Computed values

With r2SCAN with HSE06's shift, we obtain for amorphous 72.9Nb₂O₅·14Ga₂O₃·13.1TiO₂ (remark: a learned potential made the glass) a computed Eg (Tauc) of 4.19 eV and a refractive index at 633 nm of 2.131. Calculations on amorphous 51.3SiO₂·44MgO·4.7Ta₂O₅ with a learned potential yield a ρ_mass of 3.196 g/cc, an atomic number density of 76.25 atoms/nm³ and a mean cation co-ordination number of 4.459. Calculations on amorphous Si87C13 at 2.475 g/cm³ with r2SCAN+rVV10 (remark: a learned potential made the glass) yield an elastic modulus of 134 GPa, an average bond length of 2.247 Å, an energy of formation ΔEf of 0.272 eV/atom and a hydrostatic stress (compression positive) of -0.20 GPa. Calculations on amorphous Hf71Al21Ti8 oxide with r2SCAN with HSE06's shift (remark: a learned potential made the glass) yield a computed Eg (Tauc) of 4.60 eV and a refractive index at 633 nm of 2.037. With r2SCAN+rVV10, we obtain for a-B₆₈N₅H₂₇ (mass density 1.881 g cm⁻³) (remark: a learned potential made the glass) an elastic modulus of 185 GPa, an average coordination number of 5.75, an average bond length of 1.766 Å, an energy of formation ΔEf of 0.00815 eV/atom and a hydrostatic stress (compression positive) of 2.5 GPa. Calculations on amorphous 42.3Y₂O₃·46.2ZrO₂·11.5Nb₂O₅ with DFT (r2SCAN) (remark: a learned potential made the glass) yield a static k value of 20.9. Calculations on a-W₇₈B₁₇N₅ with DFT (r2SCAN) (remark: a learned potential made the glass) yield a mass density ρm of 17.17 g/cc, an average coordination number of 11.9, an average bond length of 2.732 Å and an energy of formation ΔEf of 0.190 eV/atom. With r2SCAN with HSE06's shift, we obtain for amorphous Si28Ge15Sb9Se48 (remark: a learned potential made the glass; this method failed a lab check: Tauc gap, between like materials) a computed Eg (Tauc) of 1.39 eV. With r2SCAN with HSE06's shift, we obtain for amorphous 68GeO₂·32ZnO (remark: a learned potential made the glass) a computed Eg (Tauc) of 3.63 eV and a refractive index at 633 nm of 1.782. Calculations on amorphous 81HfO₂·19TiO₂ with DFT (r2SCAN) (remark: a learned potential made the glass) yield a static k value of 21.6. With hybrid DFT (HSE06), we obtain for a-Al₀.₆Si₀.₄O₁.₃N₀.₂₆₆ (remark: a learned potential made the glass) a computed bandgap energy with band tails included of 4.76 eV. Calculations on a-Si₄₂C₂₇N₃₁ (mass density 2.677 g cm⁻³) with DFT (r2SCAN) (remark: a learned potential made the glass) yield a static k value of 10.4. With DFT (r2SCAN), we obtain for amorphous 78TiO₂·22HfO₂ (remark: a learned potential made the glass) a static k value of 28.2. Calculations on a-La₀.₃Y₀.₂₈Zr₀.₂₃Sr₀.₁₉O₀.₉₄₃N₀.₃₈₅ with r2SCAN+rVV10 (remark: a learned potential made the glass) yield a mass density ρm of 5.327 g/cc, an elastic modulus of 79.5 GPa, a mean number of nearest neighbours around a cation of 5.65, an average bond length of 2.367 Å and an energy of formation ΔEf of -2.94 eV/atom. Calculations on amorphous Nb68Si32 oxide with r2SCAN+rVV10 (remark: a learned potential made the glass) yield a mass density ρm of 3.524 g/cc, an elastic modulus of 60.6 GPa, a mean number of nearest neighbours around a cation of 4.91, an average bond length of 1.851 Å and an energy of formation ΔEf of -2.86 eV/atom. With DFT (r2SCAN), we obtain for a-Ge₁₇As₁₄Se₆₉ (remark: a learned potential made the glass) a static k value of 8.43. With r2SCAN with HSE06's shift, we obtain for amorphous 92HfO₂·8SiO₂ (remark: a learned potential made the glass) a computed Eg (Tauc) of 5.56 eV and a refractive index at 633 nm of 2.050. With r2SCAN+rVV10, we obtain for amorphous Al62Hf38 oxynitride with 19% N (remark: a learned potential made the glass) a mass density ρm of 6.092 g/cc, an elastic modulus of 159 GPa, a mean number of nearest neighbours around a cation of 5.09, an average bond length of 1.961 Å and an energy of formation ΔEf of -3.01 eV/atom. With r2SCAN with HSE06's shift, we obtain for a-Ge₁₇Sb₂₂Se₂₄S₃₇ (remark: a learned potential made the glass) a refractive index at 1550 nm of 2.711. Calculations on a-Ge₁₂Sb₂₅Te₅₁Se₁₂ with r2SCAN with HSE06's shift (remark: a learned potential made the glass; this method failed a lab check: Tauc gap, between like materials) yield a computed Eg (Tauc) of 0.695 eV. With r2SCAN with HSE06's shift, we obtain for a-Sb₄₆S₅₄ (remark: a learned potential made the glass; this method failed a lab check: Tauc gap, between like materials) a computed Eg (Tauc) of 1.41 eV. Calculations on amorphous 52HfO₂·48TiO₂ with r2SCAN with HSE06's shift (remark: a learned potential made the glass) yield a computed Eg (Tauc) of 4.16 eV and a refractive index at 633 nm of 2.271. Calculations on amorphous 28.9Ga₂O₃·51.9ZnO·19.3In₂O₃ with r2SCAN with HSE06's shift (remark: a learned potential made the glass) yield a refractive index at 633 nm of 2.015. Calculations on amorphous 77ZnO·23HfO₂ with r2SCAN with HSE06's shift (remark: a learned potential made the glass) yield a refractive index at 633 nm of 2.012.